DFT results

With r²SCAN, we obtain for MoMnB3 [Cmcm] an interband ε2 at 0.5 eV of 65, an interband ε2 at 0.75 eV of 48, an interband ε2 at 1 eV of 46, an interband ε2 at 1.25 eV of 40, an interband ε2 at 1.5 eV of 37 and an interband ε2 at 2 eV of 22.